Q: What does r²SCAN+rVV10 on rescaled r²SCAN geometries give for H trapped at a vacancy in Ta (space group P42/mnm) (the lowest of the inequivalent Ta sites, vacancies in equilibrium, under 1 bar of H2, if no compound forms) (remark: not checked against measurements)?
A: The log10 of the hydrogen solubility (atoms per host atom) at 100 °C is -35.6, the log10 of the hydrogen solubility (atoms per host atom) at 400 °C is -21.4 and the log10 of the hydrogen solubility (atoms per host atom) at 800 °C is -14.7.